DFT results

Compound & Space group & Case & Theory & Result & measured \\
\hline
SnSi₇ & P-43m, No. 215 & -1% (001) biaxial strain & GW (G0W0@PBE) & calculated band gap 0.57 eV & - \\
NbYO₄ & P2₁, No. 4 & -1% (001) biaxial strain & HSE06@PBE & calculated band gap 4.69 eV & unstrained NbYO4 (C2/c): optical gap 4.3 eV (luminescence excitation spectrum) \\
WS3 & Pm-3m & - & PBE+D3(BJ) & energy of formation -0.07 eV per atom & - \\
face-centered cubic Pt & - & - & PBEsol & bulk modulus 285 GPa & bulk modulus 276.4 GPa (300 K, isothermal, reduced from shock-wave data) \\